First-principles data

B$_3$PAsSb(11-20) surface in P3m1, 6.8-Å-thick slab / PET-MAD-S 1.6 (machine-learned potential) / surface formation energy 1.39 J m⁻²
rutile vanadium dioxide(001) surface in P4$_2$/mnm, 7.0-Å-thick slab / GGA-PBEsol / surface formation energy 1.45 J m⁻²
CsInMoWO$_8$ in P3m1, neutral oxygen vacancy (site 4 of 4), 36-site supercell, all Δμ = 0 relative to the elemental phases / GGA-PBE / E$_{form}$ 4.11 eV
Sr3Mg5AlSb6 in C2/m, close pair / r²SCAN (remark: doubtful: it includes the strain energy of another functional's geometry) / defect–defect interaction energy (negative if attractive) -0.156 eV
rhodium, (11-20) slab, thickness ≈ 8 Å, Pd substituted for the outermost Rh / RPBE+SOC / calculated band-gap energy 0.00 eV
antimony telluride in R-3m, neutral antimony vacancy, supercell size: 35 atoms / PBE+D3(BJ) / average displacement of first-nearest-neighbor atoms away from the defect site -0.071 Å / largest displacement of a host atom 0.146 Å
Ge$_3$Sn$_3$N$_8$ in C2 / GGA-PBEsol / a 9.976 Å / b 7.181 Å / lattice parameter c 6.974 Å / β angle of the conventional unit cell 133.7 deg
NiCuSb$_2$(11-20) surface in P-3m1, 6.1-Å-thick slab / PET-OMat-S (machine-learned potential) / surface formation energy 0.85 J m⁻²
Cs$_2$NiO$_2$(110) surface in I4/mmm, 12.3-Å-thick slab / GGA-PBE / total magnetic moment per atom 0.40 μB per atom
SnGeSe$_4$ in C2/m, two-dimensional crystal, N = 2 layers / GGA-PBE / calculated minimum vertical band gap 0.304 eV
TiGeSi(001) surface in C2/c, 8.6-Å-thick slab / LDA (remark: doubtful: it includes the strain energy of another functional's geometry) / surface formation energy 2.04 J m⁻²
antimony selenoiodide in Pnma, neutral selenium antisite on the iodine site, supercell size: 24 atoms / PBE+D3(BJ) / average displacement of first-nearest-neighbor atoms away from the defect site -0.179 Å / largest displacement of a host atom 0.181 Å
LiO4I in I41/a, sheet, 2 layers / PBE+D3(BJ) / electron effective mass 0.83 m_0
WSSe, bismuth substitutional on selenium in a sheet, 14.3% Bi-doped / GGA-PBEsol / total magnetic moment per cell 1 Bohr magnetons / maximum spin magnetic moment on a single atom 0.109 Bohr magnetons
LaPd$_2$Ge$_2$ in I4/mmm, neutral palladium vacancy, 25-site supercell, all Δμ = 0 relative to the elemental phases / GGA-PBE / E$_{form}$ 1.42 eV
3R-niobium disulfide, two-dimensional crystal, 1L / LDA / E$_{vac}$ − E$_F$ 6.34 eV